When 3R-MoSe2 (R3m) is calculated with r²SCAN+D4, the net magnetization is 0.0 μB/atom.
We ran r²SCAN+rVV10 on monoclinic In2ZrBr3Cl3 (Cm, monoclinic) and found that its net magnetization is 0.0 μB/atom.